First-principles data

## GaInAsSb (P3m1), silicon substituting for gallium, substituted fraction x = 1/9
DFT-PBE results
substitution energy: 1.2 eV

## anatase-type tin dioxide (I41/amd), titanium substituting for tin, substituted fraction x = 1/10
DFT (LDA) results
remark: doubtful
substitution energy: -4.2 eV

## WTi3Si8 (Pm), tin substituting for silicon (next to 4 Si and 4 Ti), substituted fraction x = 1/32
RPBE results
remark: doubtful: it includes the strain energy of another functional's geometry
substitution energy: 1.5 eV

## Ag5O6I (R-3c), copper substituting for silver (9-fold site), substituted fraction x = 1/10
DFT-PBEsol results
substitution energy: 0.0 eV

## ordered Ge0.125Si0.875 (Amm2), arsenic substituting for germanium, substituted fraction x = 1/4
DFT (LDA) results
remark: doubtful: it includes the strain energy of another functional's geometry
substitution energy: 0.2 eV

## Al2GaIn3Sb6 (P-4m2), germanium substituting for indium (site 1 of 2), substituted fraction x = 1/6
DFT-r2SCAN results
remark: doubtful
substitution energy: 1.2 eV

## R8 germanium, gallium on a lattice site (site 2 of 2), substituted fraction x = 1/32
PET-OMat-S (machine-learned potential) results
substitution energy: 0.2 eV

## Mo3TaS6Se2 (Pm), chlorine substituting for sulfur (site 2 of 6), substituted fraction x = 1/12
PBE+D3(BJ) results
substitution energy: -0.4 eV

## TiZrBa2O6 (Fm-3m), strontium substituting for barium, substituted fraction x = 1/8
DFT-PBEsol results
substitution energy: 0.1 eV

## WCrAl10 (P312), Ge substituting for Al (site 2 of 5), 1 in 30
DFT-PBE results
substitution energy: 0.8 eV

## Pd2SrGe2 (I4/mmm), yttrium substituting for strontium, substituted fraction x = 1/5
DFT-PBEsol results
remark: doubtful: it includes the strain energy of another functional's geometry
substitution energy: -0.2 eV

## AlGa2N3 (R3), silicon substituting for gallium (site 2 of 2), substituted fraction x = 1/16
DFT (LDA) results
remark: doubtful: it includes the strain energy of another functional's geometry
substitution energy: 0.7 eV